First-principles data

AlVN2 [P63/mmc, #194] by DFT-r2SCAN => ΔHf -1.4 eV atom⁻¹
Mg3IrO5 [C2/m, #12] by DFT-r2SCAN => ΔHf -2.2 eV atom⁻¹
CaMnIrO6 [P-31c] by DFT-r2SCAN => ΔHf -1.8 eV atom⁻¹
CaAl2ThO6 [Pmn21] by DFT-r2SCAN => average volume per atom 10 Å³ per atom